Relaxed structures from a DFT study of CH3CH(CH3)NC(CH2)NC(CH3)CH3 adsorbed on Al/Cu-terminated η2-CuAl(001) (axes b < c < a)

They can include metastable forms and reference structures, such as a clean host or a free molecule. Learned potentials proposed many of the starting structures, and made any amorphous part.

A slab (Al72C8Cu66H15N2), relaxed in rev-vdW-DF2 with the first 96 atoms held:
163
Lattice="12.7364 0 0 -3.9308 11.6078 0 0 0 30" pbc="T T F"
Al 2.988 1.012 6
Al 9.356 1.012 6
Cu 0.957 2.48 6.026
Cu 7.325 2.48 6.026
Al 1.677 4.881 6
Al 8.045 4.881 6
Cu -0.354 6.35 6.026
Cu 6.015 6.35 6.026
Al 0.367 8.75 6
Al 6.735 8.75 6
Cu -1.664 10.219 6.026
Cu 4.704 10.219 6.026
Al 0.236 0.08 6.053
Al 6.604 0.08 6.053
Al -1.074 3.949 6.053
Al 5.294 3.949 6.053
Al -2.385 7.819 6.053
Al 3.984 7.819 6.053
Cu 3.058 3.192 7.314
Cu 9.426 3.192 7.314
Cu 1.748 7.061 7.314
Cu 8.116 7.061 7.314
Cu 0.438 10.931 7.314
Cu 6.806 10.931 7.314
Cu 5.284 1.789 7.399
Cu 11.652 1.789 7.399
Cu 3.973 5.659 7.399
Cu 10.341 5.659 7.399
Cu 2.663 9.528 7.399
Cu 9.031 9.528 7.399
Al 0.909 2.464 8.638
Al 7.277 2.464 8.638
Al -0.401 6.334 8.638
Al 5.967 6.334 8.638
Al -1.711 10.203 8.638
Al 4.657 10.203 8.638
Al 3.487 1.181 8.86
Al 9.855 1.181 8.86
Al 2.177 5.05 8.86
Al 8.545 5.05 8.86
Al 0.866 8.919 8.86
Al 7.235 8.919 8.86
Al 4.754 3.767 9.083
Al 11.123 3.767 9.083
Al 3.444 7.636 9.083
Al 9.812 7.636 9.083
Al 2.134 11.505 9.083
Al 8.502 11.505 9.083
Cu 1.69 0.572 10.321
Cu 8.059 0.572 10.321
Cu 0.38 4.442 10.321
Cu 6.748 4.442 10.321
Cu -0.93 8.311 10.321
Cu 5.438 8.311 10.321
Cu 2.605 3.039 10.406
Cu 8.974 3.039 10.406
Cu 1.295 6.908 10.406
Cu 7.663 6.908 10.406
Cu -0.015 10.777 10.406
Cu 6.353 10.777 10.406
Al 3.986 1.35 11.72
Al 10.354 1.35 11.72
Al 0.37 2.282 11.668
Al 6.738 2.282 11.668
Cu 4.707 3.75 11.694
Cu 11.075 3.75 11.694
Al 2.676 5.219 11.72
Al 9.044 5.219 11.72
Al -0.941 6.151 11.668
Al 5.427 6.151 11.668
Cu 3.397 7.62 11.694
Cu 9.765 7.62 11.694
Al 1.366 9.088 11.72
Al 7.734 9.088 11.72
Al -2.251 10.02 11.668
Al 4.117 10.02 11.668
Cu 2.086 11.489 11.694
Cu 8.455 11.489 11.694
Cu 1.75 0.593 12.982
Cu 8.119 0.593 12.982
Cu 0.44 4.462 12.982
Cu 6.808 4.462 12.982
Cu -0.87 8.331 12.982
Cu 5.498 8.331 12.982
Cu 2.666 3.059 13.067
Cu 9.034 3.059 13.067
Cu 1.355 6.928 13.067
Cu 7.723 6.928 13.067
Cu 0.045 10.798 13.067
Cu 6.413 10.798 13.067
Al 4.659 3.734 14.305
Al 11.028 3.734 14.305
Al 3.349 7.604 14.305
Al 9.717 7.604 14.305
Al 2.039 11.473 14.305
Al 8.407 11.473 14.305
Al 7.22 2.44 14.543
Al 5.917 6.314 14.541
Al -1.784 10.177 14.543
Al 4.596 10.185 14.546
Al 0.897 2.439 14.592
Al -0.445 6.349 14.579
Al 9.808 1.165 14.749
Al 2.163 5.043 14.693
Al 3.429 1.124 14.784
Al 8.498 5.032 14.765
Al 0.795 8.921 14.773
Al 7.175 8.899 14.775
Cu -0.063 4.306 16.039
Cu 5.429 1.835 16.069
Cu 11.807 1.867 16.072
Cu 4.147 5.724 16.069
Cu 10.517 5.679 16.107
Cu 2.805 9.579 16.075
Cu 9.186 9.577 16.077
Cu 1.194 0.446 16.217
Cu 7.575 0.409 16.17
Cu 6.284 4.271 16.159
Cu -1.396 8.112 16.214
Cu 4.97 8.155 16.167
Al 3.926 3.491 17.072
Cu 2.008 5.018 17.137
Al 2.637 7.369 17.132
Al 1.339 11.245 17.149
Cu 9.697 1.115 17.233
Al 9.058 7.364 17.154
Al 7.746 11.258 17.156
Cu 3.278 1.158 17.307
Al 7.764 2.623 17.28
Cu 8.401 4.986 17.264
Al 6.4 6.467 17.309
Cu 0.688 8.842 17.293
Cu 7.078 8.863 17.294
Al 5.08 10.345 17.313
Al -1.299 10.356 17.29
Al 10.501 3.524 17.394
Al 1.181 2.636 17.552
Al -0.052 6.388 17.554
N 0.837 3.596 19.228
C 11.147 3.536 19.442
C -0.347 4.219 19.488
N -0.411 5.652 19.465
H 2.847 3.352 19.639
H 11.174 2.48 19.726
H -2.142 7.924 19.73
H -0.421 8.285 19.739
H 10.284 4.087 19.833
H 2.399 5.819 19.9
C 1.961 3.703 20.201
C -1.212 7.775 20.319
C -0.924 6.327 20.472
C 2.285 5.1 20.726
H 1.575 1.695 20.944
C 1.727 2.709 21.343
H 3.237 5.059 21.277
H -1.344 8.268 21.291
H 1.518 5.479 21.417
C -1.263 5.689 21.779
H 0.837 2.984 21.932
H -0.814 4.695 21.89
H 10.378 5.572 21.871
H 2.595 2.692 22.02
H -0.949 6.341 22.608

A slab (Al72C8Cu66H15N2), relaxed in rev-vdW-DF2 with the first 96 atoms held:
163
Lattice="12.7364 0 0 -3.9308 11.6078 0 0 0 30" pbc="T T F"
Al 2.988 1.012 6
Al 9.356 1.012 6
Cu 0.957 2.48 6.026
Cu 7.325 2.48 6.026
Al 1.677 4.881 6
Al 8.045 4.881 6
Cu -0.354 6.35 6.026
Cu 6.015 6.35 6.026
Al 0.367 8.75 6
Al 6.735 8.75 6
Cu -1.664 10.219 6.026
Cu 4.704 10.219 6.026
Al 0.236 0.08 6.053
Al 6.604 0.08 6.053
Al -1.074 3.949 6.053
Al 5.294 3.949 6.053
Al -2.385 7.819 6.053
Al 3.984 7.819 6.053
Cu 3.058 3.192 7.314
Cu 9.426 3.192 7.314
Cu 1.748 7.061 7.314
Cu 8.116 7.061 7.314
Cu 0.438 10.931 7.314
Cu 6.806 10.931 7.314
Cu 5.284 1.789 7.399
Cu 11.652 1.789 7.399
Cu 3.973 5.659 7.399
Cu 10.341 5.659 7.399
Cu 2.663 9.528 7.399
Cu 9.031 9.528 7.399
Al 0.909 2.464 8.638
Al 7.277 2.464 8.638
Al -0.401 6.334 8.638
Al 5.967 6.334 8.638
Al -1.711 10.203 8.638
Al 4.657 10.203 8.638
Al 3.487 1.181 8.86
Al 9.855 1.181 8.86
Al 2.177 5.05 8.86
Al 8.545 5.05 8.86
Al 0.866 8.919 8.86
Al 7.235 8.919 8.86
Al 4.754 3.767 9.083
Al 11.123 3.767 9.083
Al 3.444 7.636 9.083
Al 9.812 7.636 9.083
Al 2.134 11.505 9.083
Al 8.502 11.505 9.083
Cu 1.69 0.572 10.321
Cu 8.059 0.572 10.321
Cu 0.38 4.442 10.321
Cu 6.748 4.442 10.321
Cu -0.93 8.311 10.321
Cu 5.438 8.311 10.321
Cu 2.605 3.039 10.406
Cu 8.974 3.039 10.406
Cu 1.295 6.908 10.406
Cu 7.663 6.908 10.406
Cu -0.015 10.777 10.406
Cu 6.353 10.777 10.406
Al 3.986 1.35 11.72
Al 10.354 1.35 11.72
Al 0.37 2.282 11.668
Al 6.738 2.282 11.668
Cu 4.707 3.75 11.694
Cu 11.075 3.75 11.694
Al 2.676 5.219 11.72
Al 9.044 5.219 11.72
Al -0.941 6.151 11.668
Al 5.427 6.151 11.668
Cu 3.397 7.62 11.694
Cu 9.765 7.62 11.694
Al 1.366 9.088 11.72
Al 7.734 9.088 11.72
Al -2.251 10.02 11.668
Al 4.117 10.02 11.668
Cu 2.086 11.489 11.694
Cu 8.455 11.489 11.694
Cu 1.75 0.593 12.982
Cu 8.119 0.593 12.982
Cu 0.44 4.462 12.982
Cu 6.808 4.462 12.982
Cu -0.87 8.331 12.982
Cu 5.498 8.331 12.982
Cu 2.666 3.059 13.067
Cu 9.034 3.059 13.067
Cu 1.355 6.928 13.067
Cu 7.723 6.928 13.067
Cu 0.045 10.798 13.067
Cu 6.413 10.798 13.067
Al 4.659 3.734 14.305
Al 11.028 3.734 14.305
Al 3.349 7.604 14.305
Al 9.717 7.604 14.305
Al 2.039 11.473 14.305
Al 8.407 11.473 14.305
Al 7.218 2.445 14.542
Al -0.454 6.348 14.523
Al -1.808 10.191 14.53
Al 4.618 10.179 14.548
Al 0.902 2.43 14.58
Al 5.916 6.314 14.551
Al 9.811 1.177 14.746
Al 8.496 5.039 14.719
Al 0.83 8.938 14.729
Al 3.428 1.125 14.799
Al 2.154 5.041 14.768
Al 7.199 8.898 14.813
Cu -0.032 4.336 15.925
Cu 10.511 5.672 15.981
Cu 5.422 1.868 16.073
Cu 11.818 1.878 16.076
Cu 4.138 5.741 16.094
Cu -1.336 8.17 16.065
Cu 2.838 9.611 16.061
Cu 7.593 0.416 16.159
Cu 1.197 0.454 16.205
Cu 6.291 4.287 16.17
Cu 5.027 8.141 16.2
Cu 9.247 9.491 16.167
Al 3.926 3.538 17.117
Al 7.782 11.23 17.139
Cu 9.721 1.093 17.229
Cu 8.471 4.981 17.196
Al 2.678 7.43 17.155
Cu 0.726 8.938 17.222
Al 1.348 11.307 17.154
Cu 3.241 1.224 17.33
Al 7.787 2.623 17.262
Cu 1.962 5.093 17.29
Al 6.563 6.483 17.28
Al 5.145 10.321 17.304
Al -1.288 10.379 17.27
Al 10.502 3.515 17.39
Al -0.019 6.555 17.387
Cu 7.21 8.808 17.367
Al 1.145 2.729 17.528
Al 9.557 7.278 17.682
N 0.773 4.147 18.909
N -0.818 5.942 19.031
C -0.578 4.63 19.186
C 11.178 3.613 19.399
C -2.019 6.758 19.437
H -0.637 8.47 19.532
H 11.567 2.63 19.672
H 2.59 3.711 19.798
H 10.258 3.874 19.919
H 9.084 5.351 19.985
H 2.225 6.174 20.049
C -1.431 7.996 20.131
C 1.616 4.086 20.162
H -2.213 8.752 20.311
C 9.743 6.115 20.428
H 0.953 2.087 20.738
C 1.844 5.457 20.793
H 9.08 6.908 20.809
H -0.988 7.722 21.108
C 1.096 3.08 21.191
H 0.916 5.868 21.217
H 10.267 5.68 21.299
H 0.144 3.403 21.636
H 2.585 5.372 21.603
H 1.832 2.978 22.003

A slab (Al72C8Cu66H15N2), relaxed in rev-vdW-DF2 with the first 96 atoms held:
163
Lattice="12.7364 0 0 -3.9308 11.6078 0 0 0 30" pbc="T T F"
Al 2.988 1.012 6
Al 9.356 1.012 6
Cu 0.957 2.48 6.026
Cu 7.325 2.48 6.026
Al 1.677 4.881 6
Al 8.045 4.881 6
Cu -0.354 6.35 6.026
Cu 6.015 6.35 6.026
Al 0.367 8.75 6
Al 6.735 8.75 6
Cu -1.664 10.219 6.026
Cu 4.704 10.219 6.026
Al 0.236 0.08 6.053
Al 6.604 0.08 6.053
Al -1.074 3.949 6.053
Al 5.294 3.949 6.053
Al -2.385 7.819 6.053
Al 3.984 7.819 6.053
Cu 3.058 3.192 7.314
Cu 9.426 3.192 7.314
Cu 1.748 7.061 7.314
Cu 8.116 7.061 7.314
Cu 0.438 10.931 7.314
Cu 6.806 10.931 7.314
Cu 5.284 1.789 7.399
Cu 11.652 1.789 7.399
Cu 3.973 5.659 7.399
Cu 10.341 5.659 7.399
Cu 2.663 9.528 7.399
Cu 9.031 9.528 7.399
Al 0.909 2.464 8.638
Al 7.277 2.464 8.638
Al -0.401 6.334 8.638
Al 5.967 6.334 8.638
Al -1.711 10.203 8.638
Al 4.657 10.203 8.638
Al 3.487 1.181 8.86
Al 9.855 1.181 8.86
Al 2.177 5.05 8.86
Al 8.545 5.05 8.86
Al 0.866 8.919 8.86
Al 7.235 8.919 8.86
Al 4.754 3.767 9.083
Al 11.123 3.767 9.083
Al 3.444 7.636 9.083
Al 9.812 7.636 9.083
Al 2.134 11.505 9.083
Al 8.502 11.505 9.083
Cu 1.69 0.572 10.321
Cu 8.059 0.572 10.321
Cu 0.38 4.442 10.321
Cu 6.748 4.442 10.321
Cu -0.93 8.311 10.321
Cu 5.438 8.311 10.321
Cu 2.605 3.039 10.406
Cu 8.974 3.039 10.406
Cu 1.295 6.908 10.406
Cu 7.663 6.908 10.406
Cu -0.015 10.777 10.406
Cu 6.353 10.777 10.406
Al 3.986 1.35 11.72
Al 10.354 1.35 11.72
Al 0.37 2.282 11.668
Al 6.738 2.282 11.668
Cu 4.707 3.75 11.694
Cu 11.075 3.75 11.694
Al 2.676 5.219 11.72
Al 9.044 5.219 11.72
Al -0.941 6.151 11.668
Al 5.427 6.151 11.668
Cu 3.397 7.62 11.694
Cu 9.765 7.62 11.694
Al 1.366 9.088 11.72
Al 7.734 9.088 11.72
Al -2.251 10.02 11.668
Al 4.117 10.02 11.668
Cu 2.086 11.489 11.694
Cu 8.455 11.489 11.694
Cu 1.75 0.593 12.982
Cu 8.119 0.593 12.982
Cu 0.44 4.462 12.982
Cu 6.808 4.462 12.982
Cu -0.87 8.331 12.982
Cu 5.498 8.331 12.982
Cu 2.666 3.059 13.067
Cu 9.034 3.059 13.067
Cu 1.355 6.928 13.067
Cu 7.723 6.928 13.067
Cu 0.045 10.798 13.067
Cu 6.413 10.798 13.067
Al 4.659 3.734 14.305
Al 11.028 3.734 14.305
Al 3.349 7.604 14.305
Al 9.717 7.604 14.305
Al 2.039 11.473 14.305
Al 8.407 11.473 14.305
Al 7.219 2.445 14.546
Al -0.463 6.307 14.55
Al 4.575 10.175 14.527
Al 0.913 2.476 14.628
Al 5.899 6.317 14.552
Al -1.705 10.172 14.602
Al 9.793 1.147 14.729
Al 3.47 1.171 14.698
Al 8.477 5.031 14.772
Al 2.101 5.063 14.786
Al 0.826 8.87 14.756
Al 7.129 8.899 14.882
Cu 1.265 0.387 16.042
Cu 11.782 1.834 15.986
Cu 9.157 9.619 15.993
Cu 5.433 1.842 16.062
Cu 4.117 5.697 16.094
Cu 10.496 5.7 16.06
Cu 2.816 9.566 16.085
Cu 7.559 0.408 16.156
Cu -0.092 4.224 16.218
Cu 6.26 4.288 16.171
Cu -1.432 8.189 16.216
Cu 4.986 8.162 16.233
Al 3.893 3.445 17.128
Al 10.352 3.5 17.121
Al 2.64 7.339 17.14
Al 9.035 7.393 17.065
Al 1.3 11.219 17.126
Cu 3.307 1.08 17.171
Cu 9.665 1.154 17.211
Cu 0.668 8.862 17.25
Al 5.149 10.391 17.241
Al 7.674 2.613 17.313
Cu 1.973 4.915 17.312
Cu 8.376 5.007 17.287
Al -0.012 6.447 17.312
Al 6.399 6.498 17.327
Al 7.818 11.392 17.381
Cu 7.175 8.952 17.539
Al 1.131 2.383 17.647
Al -1.467 10.355 17.675
N 12.679 0.051 19.004
C 0.513 1.37 19.38
N -2.264 10.085 19.422
C 9.142 10.407 19.388
H 11.196 2.139 19.475
H 0.237 8.967 19.537
C 8.082 9.418 19.481
H 8.406 8.426 19.808
H 2.607 0.864 19.884
H -2.055 8.014 19.942
H 7.188 9.757 20.017
C -0.618 2.137 20.08
C 1.707 1.309 20.333
H -0.326 3.183 20.271
C -1.802 9.017 20.351
C -0.285 9.105 20.5
H 1.958 2.333 20.654
H 0.002 10.09 20.901
H 11.868 1.663 21.048
H 1.459 0.723 21.238
H 0.079 8.322 21.183
H 9.219 9.096 21.739
C -2.423 9.16 21.745
H -2.138 10.13 22.181
H -2.038 8.365 22.4

A slab (Al72C8Cu66H15N2), relaxed in rev-vdW-DF2 with the first 96 atoms held:
163
Lattice="12.7364 0 0 -3.9308 11.6078 0 0 0 30" pbc="T T F"
Al 2.988 1.012 6
Al 9.356 1.012 6
Cu 0.957 2.48 6.026
Cu 7.325 2.48 6.026
Al 1.677 4.881 6
Al 8.045 4.881 6
Cu -0.354 6.35 6.026
Cu 6.015 6.35 6.026
Al 0.367 8.75 6
Al 6.735 8.75 6
Cu -1.664 10.219 6.026
Cu 4.704 10.219 6.026
Al 0.236 0.08 6.053
Al 6.604 0.08 6.053
Al -1.074 3.949 6.053
Al 5.294 3.949 6.053
Al -2.385 7.819 6.053
Al 3.984 7.819 6.053
Cu 3.058 3.192 7.314
Cu 9.426 3.192 7.314
Cu 1.748 7.061 7.314
Cu 8.116 7.061 7.314
Cu 0.438 10.931 7.314
Cu 6.806 10.931 7.314
Cu 5.284 1.789 7.399
Cu 11.652 1.789 7.399
Cu 3.973 5.659 7.399
Cu 10.341 5.659 7.399
Cu 2.663 9.528 7.399
Cu 9.031 9.528 7.399
Al 0.909 2.464 8.638
Al 7.277 2.464 8.638
Al -0.401 6.334 8.638
Al 5.967 6.334 8.638
Al -1.711 10.203 8.638
Al 4.657 10.203 8.638
Al 3.487 1.181 8.86
Al 9.855 1.181 8.86
Al 2.177 5.05 8.86
Al 8.545 5.05 8.86
Al 0.866 8.919 8.86
Al 7.235 8.919 8.86
Al 4.754 3.767 9.083
Al 11.123 3.767 9.083
Al 3.444 7.636 9.083
Al 9.812 7.636 9.083
Al 2.134 11.505 9.083
Al 8.502 11.505 9.083
Cu 1.69 0.572 10.321
Cu 8.059 0.572 10.321
Cu 0.38 4.442 10.321
Cu 6.748 4.442 10.321
Cu -0.93 8.311 10.321
Cu 5.438 8.311 10.321
Cu 2.605 3.039 10.406
Cu 8.974 3.039 10.406
Cu 1.295 6.908 10.406
Cu 7.663 6.908 10.406
Cu -0.015 10.777 10.406
Cu 6.353 10.777 10.406
Al 3.986 1.35 11.72
Al 10.354 1.35 11.72
Al 0.37 2.282 11.668
Al 6.738 2.282 11.668
Cu 4.707 3.75 11.694
Cu 11.075 3.75 11.694
Al 2.676 5.219 11.72
Al 9.044 5.219 11.72
Al -0.941 6.151 11.668
Al 5.427 6.151 11.668
Cu 3.397 7.62 11.694
Cu 9.765 7.62 11.694
Al 1.366 9.088 11.72
Al 7.734 9.088 11.72
Al -2.251 10.02 11.668
Al 4.117 10.02 11.668
Cu 2.086 11.489 11.694
Cu 8.455 11.489 11.694
Cu 1.75 0.593 12.982
Cu 8.119 0.593 12.982
Cu 0.44 4.462 12.982
Cu 6.808 4.462 12.982
Cu -0.87 8.331 12.982
Cu 5.498 8.331 12.982
Cu 2.666 3.059 13.067
Cu 9.034 3.059 13.067
Cu 1.355 6.928 13.067
Cu 7.723 6.928 13.067
Cu 0.045 10.798 13.067
Cu 6.413 10.798 13.067
Al 4.659 3.734 14.305
Al 11.028 3.734 14.305
Al 3.349 7.604 14.305
Al 9.717 7.604 14.305
Al 2.039 11.473 14.305
Al 8.407 11.473 14.305
Al 0.859 2.446 14.536
Al -1.773 10.175 14.541
Al 7.247 2.464 14.599
Al -0.463 6.321 14.551
Al 5.9 6.315 14.555
Al 4.637 10.171 14.602
Al 9.842 1.177 14.677
Al 0.824 8.912 14.738
Al 3.434 1.156 14.763
Al 2.113 5.03 14.779
Al 8.469 5.05 14.776
Al 7.17 8.874 14.782
Cu 11.825 1.861 16.047
Cu 7.626 0.407 16.076
Cu 5.445 1.793 16.083
Cu 4.126 5.713 16.082
Cu 10.478 5.705 16.077
Cu 2.799 9.628 16.1
Cu 9.172 9.576 16.076
Cu 1.218 0.409 16.151
Cu 6.274 4.238 16.208
Cu -0.096 4.29 16.161
Cu -1.43 8.148 16.174
Cu 4.927 8.198 16.25
Cu 9.716 1.144 17.119
Al 3.991 3.493 17.139
Al 10.311 3.491 17.137
Al 2.644 7.382 17.102
Al 9.002 7.363 17.139
Al 7.685 11.24 17.084
Cu 0.684 8.872 17.21
Cu 3.324 1.131 17.27
Al 1.326 2.604 17.305
Cu 2.008 4.994 17.296
Cu 8.354 4.952 17.296
Al 0 6.476 17.321
Al 6.366 6.465 17.322
Cu 7.027 8.883 17.3
Al -1.242 10.375 17.27
Al 7.6 2.477 17.529
Al 1.475 11.316 17.477
Al 4.998 10.428 17.606
H 1.158 9.402 19.341
N 2.224 11.172 19.257
C 7.298 1.693 19.525
C 7.265 0.264 19.552
N 4.563 11.142 19.577
H 3.557 8.665 19.674
H 6.368 2.164 19.865
H 6.674 9.61 19.874
H 8.203 2.133 19.961
C 1.823 9.966 20.032
H 7.441 11.175 20.159
C 2.889 8.973 20.493
C 6.682 10.474 20.561
C 5.357 11.146 20.622
H 0.136 11.073 20.843
H 2.375 8.072 20.863
C 0.956 10.435 21.204
H 3.505 9.364 21.316
H 7.016 10.161 21.56
H 0.526 9.571 21.734
C 8.931 0.219 21.905
H 1.555 11.018 21.922
H 7.875 0.509 21.952
H 9.541 1.133 22.032
H 5.245 11.172 22.755
